Simulation summary

ωB97M-V//ωB97X-D3(BJ) run on gas-phase dissociation AlCpH⁺ → AlH⁺ + Cp (remark: not checked against measurements) finished: E_diss at 0 K = 4.99 eV
ωB97M-V//ωB97X-D3(BJ) run on the gas-phase dissociation RuO2(OH)⁻ → RuO(OH) + O⁻ (remark: not checked against measurements; unsure, as CCSD(T) disagrees; a ground state's spin is unsure) finished: E_diss at 0 K = 5.82 eV
ωB97M-V//ωB97X-D3(BJ) run on the gas-phase dissociation Me-amd⁺ (rearranged) → CH3NC(CH3)N + CH3⁺, parent molecule: the neutral radical of the N,N'-dimethylacetamidinato ligand (remark: not checked against measurements) finished: E_diss at 0 K = 4.72 eV
ωB97M-V//ωB97X-D3(BJ) run on unimolecular decomposition RhCl(OH)⁻ → Cl + Rh(OH)⁻ in vacuum (remark: not checked against measurements; a ground state's spin is unsure; spin-contaminated) finished: E_diss at 0 K = 5.12 eV
ωB97M-V//ωB97X-D3(BJ) run on the gas-phase dissociation WI⁻ → W + I⁻ (remark: not checked against measurements; includes a large, rough spin-orbit shift; a ground state's spin is unsure) finished: E_diss at 0 K = 1.75 eV
ωB97M-V//ωB97X-D3(BJ) run on gas-phase dissociation InMe(OMe)⁻ → InMe⁻ + OCH3 (remark: not checked against measurements) finished: E_diss at 0 K = 3.43 eV
ωB97M-V//ωB97X-D3(BJ) run on the gas-phase dissociation Hf(OMe)3(SMe)⁺ → Hf(OMe)2(SMe)⁺ + OCH3 (remark: not checked against measurements) finished: E_diss at 0 K = 3.22 eV
ωB97M-V//ωB97X-D3(BJ) run on gas-phase dissociation SiF2(NHtBu)⁺ → SiF(NHtBu)⁺ + F (remark: not checked against measurements) finished: E_diss at 0 K = 6.19 eV